- P-4m2 GaAlAs2 with 6.8×10²⁰ S atoms/cm³ occupying 3.12% of the As positions, ordered alloy, periodic array of neutral dopants, at the undoped r2SCAN lattice, no spin-orbit coupling: LAK on r2SCAN geometries (remark: not checked against measurements) doped-to-undoped band velocity ratio at the Fermi surface, corrected for supercell band folding 0.98, fraction of spectral weight remaining in the unfolded band at the Fermi surface (FS) 89 %, S-derived fraction of the band at the Fermi level EF 3.7 %, projected weight of the undoped band on the atom to be replaced, at the Fermi surface 1.1 %
- InSb (F-43m) at a substitutional Mg doping level of 9.0×10²⁰ cm⁻³ (In-site dopant fraction x = 6.25%), periodic array of neutral dopants, at the undoped r2SCAN+rVV10 lattice, no spin-orbit coupling: TASK on r2SCAN geometries (remark: not checked against measurements) doped-to-undoped band velocity ratio at the Fermi surface, corrected for supercell band folding 0.95, fraction of spectral weight remaining in the unfolded band at the Fermi surface (FS) 97 %, Mg-derived fraction of the band at the Fermi level EF 0.4 %, projected weight of the undoped band on the atom to be replaced, at the Fermi surface 1.3 %
- CdTe (F-43m) at a substitutional Li doping level of 9.0×10²⁰ cm⁻³ (Cd-site dopant fraction x = 6.25%), periodic array of neutral dopants, at the undoped r2SCAN+rVV10 lattice, no spin-orbit coupling: DFT-r2SCAN (remark: not checked against measurements) doped-to-undoped band velocity ratio at the Fermi surface, corrected for supercell band folding 0.95, fraction of spectral weight remaining in the unfolded band at the Fermi surface (FS) 96 %, Li-derived fraction of the band at the Fermi level EF 0.5 %, projected weight of the undoped band on the atom to be replaced, at the Fermi surface 1.0 %
- rutile GeO2 (P42/mnm) with Zr on 4.17% of the Ge sites (1.5×10²¹ cm⁻³), periodic array of neutral dopants, at the undoped r2SCAN lattice, no spin-orbit coupling: DFT-r2SCAN (remark: not checked against measurements) doped-to-undoped conduction band velocity ratio at the filling level for one electron per dopant, corrected for supercell band folding 0.92, Bloch character of the unfolded conduction band at the filling level for one electron per dopant atom 91 %, zirconium admixture in the conduction band at the level reached if each dopant gave one electron 1.9 %, site-projected conduction-band weight (replaced atom, before doping, at the level reached with one electron per dopant) 2.3 %
- BAs (F-43m) with C on 3.12% of the As sites (1.1×10²¹ cm⁻³), periodic array of neutral dopants, at the undoped r2SCAN lattice, no spin-orbit coupling: DFT-r2SCAN (remark: not checked against measurements) doped-to-undoped band velocity ratio at the Fermi surface, corrected for supercell band folding 0.98, fraction of spectral weight remaining in the unfolded band at the Fermi surface (FS) 97 %, C-derived fraction of the band at the Fermi level EF 1.7 %, projected weight of the undoped band on the atom to be replaced, at the Fermi surface 1.7 %
- cubic ZnS:Ga (F-43m) with Ga_Zn on 1.56% of Zn sites, 4.0×10²⁰ cm⁻³, periodic array of neutral dopants, at the undoped r2SCAN lattice, no spin-orbit coupling: TASK on r2SCAN geometries (remark: not checked against measurements) doped-to-undoped conduction band velocity ratio at the filling level for one electron per dopant, corrected for supercell band folding 0.96, Bloch character of the unfolded conduction band at the filling level for one electron per dopant atom 91 %, gallium admixture in the conduction band at the level reached if each dopant gave one electron 1.1 %, site-projected conduction-band weight (replaced atom, before doping, at the level reached with one electron per dopant) 0.7 %
- In-site-doped InGaZnO4 (R3m, Nb/(Nb + In) = 6.25 at.%, N_Nb = 7.7×10²⁰ cm⁻³), crystal with Ga and Zn in separate layers, periodic array of neutral dopants, at the undoped r2SCAN lattice, site symmetry 3m, no spin-orbit coupling: DFT-r2SCAN (remark: not checked against measurements; another form is close in energy, and other methods may prefer it; its carriers are neither clearly free nor bound) doped-to-undoped conduction band velocity ratio at the filling level for one electron per dopant, corrected for supercell band folding 0.95, Bloch character of the unfolded conduction band at the filling level for one electron per dopant atom 92 %, niobium admixture in the conduction band at the level reached if each dopant gave one electron 5.1 %, site-projected conduction-band weight (replaced atom, before doping, at the level reached with one electron per dopant) 1.8 %
- S-doped 2H-MoSe2 (P63/mmc, 6.25% of Se sites substituted, 2.0×10²¹ cm⁻³), bulk layered crystal, periodic array of neutral dopants, at the undoped r2SCAN+rVV10 lattice, no spin-orbit coupling: HSE06 on r2SCAN+rVV10 geometries (remark: not checked against measurements) doped-to-undoped conduction band velocity ratio at the filling level for one electron per dopant, corrected for supercell band folding 0.99, Bloch character of the unfolded conduction band at the filling level for one electron per dopant atom 98 %, sulfur admixture in the conduction band at the level reached if each dopant gave one electron 1.2 %, site-projected conduction-band weight (replaced atom, before doping, at the level reached with one electron per dopant) 1.0 %